Simulation summary

Calculations on Al5NAsP2Sb (space group Cm) with mTASK (remark: doubtful: the gap is so narrow that the bands may be inverted) yield a direction-averaged hole mass mh (harmonic mean) of 0.289 mₑ.
With TM, we obtain for ScIn3AlN5 (space group R3m) a direction-averaged hole mass mh (harmonic mean) of 0.490 mₑ.
With TASK, we obtain for InGa2BAs4 (space group Pmm2) a direction-averaged hole mass mh (harmonic mean) of 0.145 mₑ.
Calculations on Sn3GeSe8 (space group P2/m) with r²SCAN+rVV10 (remark: doubtful) yield a direction-averaged hole mass mh (harmonic mean) of 0.429 mₑ.
With DFT-LDA, we obtain for Sn3Pb5O12 (space group P1) (remark: doubtful) a direction-averaged hole mass mh (harmonic mean) of 1.907 mₑ.
Calculations on Mg2Ga2O5 (space group R3m) with GGA-PBEsol (remark: doubtful) yield a direction-averaged hole mass mh (harmonic mean) of 3.013 mₑ.
With r²SCAN+D4, we obtain for BaSiTe3 (space group P-1) (remark: doubtful) a direction-averaged hole mass mh (harmonic mean) of 0.471 mₑ.
Calculations on H4CrO2Br2 (space group C2/m) with PBEsol+U (remark: doubtful) yield a direction-averaged hole mass mh (harmonic mean) of 1.620 mₑ.
With DFT-LDA, we obtain for NaNbTe2 (space group P-6m2) (remark: doubtful) a direction-averaged hole mass mh (harmonic mean) of 0.979 mₑ.
Calculations on Li2ThGeSe3S (space group Pm) with TASK yield a direction-averaged hole mass mh (harmonic mean) of 0.539 mₑ.
With GFN1-xTB (tight binding), we obtain for W4S6TeSe (space group Cm) (remark: doubtful: it relaxed to a cell whose proportions differ from the given one's by over 8%) a direction-averaged hole mass mh (harmonic mean) of 0.489 mₑ, a shear modulus (VRH average) of 51.88 GPa, a VRH Young's modulus of 127.0 GPa, a highest Γ-point phonon frequency of the simulation cell of 427.3 1/cm and a VRH Poisson's ratio of 0.224.
Calculations on BeCdGe2P4 (space group I-4) with DFT-LDA yield a direction-averaged hole mass mh (harmonic mean) of 0.224 mₑ and a formation energy referenced to the I-42d phases of CdGeP2 and BeGeP2 of 35.89 meV atom⁻¹.